Simulation summary

compound & symmetry & case & method & remark & result & experiment \\
\hline
InAgO & P-42m & - & DFT (PBE) & - & V/N 21.1 Å^3/atom & - \\
SiO$_{2}$ & I4$_{1}$/amd & - & DFT-LDA & - & electron band mass 0.43 mₑ & SiO2 (amorphous): electron mass 0.5 m_e (film, tunnelling effective mass, thermally grown thin oxide, Fowler-Nordheim tunnelling) \\
Ti2CN & P-3m1 & - & PET-OMat-S (machine-learned potential) & - & enthalpy of formation -1.34 eV/atom & - \\
ZnO & P42/mnm & - & PET-OMat-S (machine-learned potential) & - & Voigt–Reuss–Hill shear modulus 34.99 GPa; E$_{VRH}$ 95.68 GPa; C11 145.2 GPa; C12 94.34 GPa; C13 102.7 GPa; C33 213.5 GPa & ZnO (wurtzite, P63mc): Young's modulus 124 GPa (Voigt average from measured single-crystal stiffnesses); ZnO (zincite, P63mc): shear modulus 46.8 GPa (298 K, isotropic average) \\
ZnTiPt$_{2}$ & Fm-3m & on the lattice of LiTiPt2 & DFT (PBEsol) & - & average DOS within approximately ±0.2 eV of the Fermi level 0.668 states/eV per atom; average Fermi velocity 4.521 10⁵ m/s & - \\
TiSi$_{4}$C$_{5}$ & I-4m2 & - & DFT (r2SCAN) & - & theoretical energy band gap 1.28 eV & - \\
Cs$_{2}$Au$_{2}$Br$_{5}$I & Fmm2 & - & PBE+D3 & doubtful: the gap is so narrow that the bands may be inverted & directionally averaged hole effective mass (harmonic mean) 0.196 mₑ & - \\
In$_{7}$P$_{6}$As & R3m & -0.8% biaxial strain in the (0001) plane & PET-OMat-S (machine-learned potential) & - & energy difference ΔE with respect to the unstrained lattice 1.342 meV atom⁻¹; mean biaxial stress (tension positive) -1.009 GPa & - \\
C40 VSi$_{2}$ & P6$_{2}$22 & - & DFT (PBEsol) & - & average DOS within approximately ±0.2 eV of the Fermi level 0.581 states/eV per atom; total-energy difference E − E_P6422 0.00 meV atom⁻¹ & - \\
Pt$_{2}$CdZn & P4/mmm & - & PET-OMAD-S (machine-learned potential) & without LO-TO splitting & maximum zone-center phonon frequency (no LO-TO splitting) 210 cm^-1 & - \\
Rb2LiRhF6 & P-3m1 & - & PET-MAD-S 1.6 (machine-learned potential) & - & enthalpy of formation -2.66 eV/atom & - \\
Ir$_{2}$Pt$_{2}$GeSi$_{3}$ & Pm & - & rSCAN & doubtful: it includes the strain energy of another functional's geometry & enthalpy of formation -0.68 eV/atom & - \\
La$_{2}$YTiO$_{6}$ & P3m1 & - & DFT (PBEsol) & - & average DOS within approximately ±0.2 eV of the Fermi level 0.240 states/eV per atom; spin polarisation near the Fermi level 98.64 % & - \\
CdZnSeTe & P3m1 & +3% biaxial strain in the (10-10) plane, other dimensions held & DFT (PBE) & - & average nearest-neighbor distance 2.627 Å; d$_{min}$(Te–first shell) 2.708 Å; maximum distance from Te to its first-shell neighbors 2.928 Å & - \\
NbN & I41md & - & AM05 & - & Voigt–Reuss–Hill shear modulus 253.6 GPa; E$_{VRH}$ 610.7 GPa; C11 744.3 GPa; C12 159.9 GPa; C13 158.2 GPa & NbN (hexagonal): Young's modulus 480 GPa; NbN (phase not stated): shear modulus 156 GPa (isotropic average) \\
YVCoAu & Amm2 & - & DFT (PBE) & - & V/N 19.3 Å^3/atom & - \\
cristobalite-type GeO$_{2}$ & P4$_{1}$2$_{1}$2 & - & MACE-MPA-0 (machine-learned potential) & - & enthalpy of formation -1.79 eV/atom & GeO2 (phase not stated): formation enthalpy -535 kJ/mol, or -1.85 eV/atom \\
GeSiO$_{4}$ & C222$_{1}$ & -0.5% biaxial strain in the (010) plane & DFT-LDA & - & energy difference ΔE with respect to the unstrained lattice 0.103 meV atom⁻¹; mean biaxial stress (tension positive) -0.245 GPa & - \\
Sb2SeTe2 & - & sheet & DFT (r2SCAN) & - & directionally averaged hole effective mass (harmonic mean) 0.298 mₑ & - \\
SnSSe & P2/m & +2% uniaxial strain along [001] & PBE+D3(BJ) & doubtful & low-frequency dielectric constant 19.1 & - \\
ZnCdSn$_{2}$O$_{6}$ & R3 & - & PBE+D3(BJ) & - & directionally averaged hole effective mass (harmonic mean) 2.641 mₑ & - \\
WSeTe & - & two-dimensional structure, +3% biaxial strain in its plane & hybrid DFT (HSE06) & doubtful & ionization potential (IP) 5.01 eV & - \\
Nb$_{3}$VC$_{3}$Si & P3m1 & -3% uniaxial strain along [1-100], other dimensions held & DFT (PBE) & - & average DOS within approximately ±0.4 eV of the Fermi level 0.494 states/eV per atom; energy difference ΔE with respect to the unstrained lattice 14.38 meV atom⁻¹; uniaxial stress σ (positive in tension) -12.76 GPa & - \\
NaCl-type CsBr & - & - & DFT-LDA & - & electron band mass 0.37 mₑ & - \\